Computed values

Crystal & Case & Functional & Remark & ¹⁷O quadrupole coupling constant (C_Q) [MHz] \\
\hline
low-density amorphous InGaZnO4 (5.24 g/cm³) & O atom (bonded to 2 In and 2 Zn; 2.68 Å from the defect) at an O vacancy holding one H (charge -1; as H on metal; the missing O was bonded to 1 In, 1 Ga and 1 Zn; nearest metals Ga at 1.8 Å, Zn at 2.1 Å, In at 2.3 Å, Zn at 2.9 Å and Zn at 3.2 Å) & LAK on r2SCAN geometries & such values missed their lab check; a learned potential made the glass; it may ionize in a larger cell; metals trap two of the electrons, and in HSE06 such forms are almost never as stable as charge +1 & 2.17 \\